Computed values

K₂NaRhI₄Br₂ [C2/m]; MACE-MPA-0+D3(BJ) (machine-learned potential) (remark: without LO-TO splitting); highest Γ-point phonon frequency 219 cm-1